v2-sregTM run on Al2Fe3Ga in P4/mmm, No. 123, -2.4% isotropic strain within the (001) plane finished: average DOS within approximately ±0.2 eV of the Fermi level = 1.021 states/eV per atom, spin polarization P close to the Fermi level = -75.59 %, maximum local spin moment = 0.816 μ_B
vdW-DF2 run on GeInSbTe4 in R3m, No. 160 finished: V/N = 36.1 Å^3/atom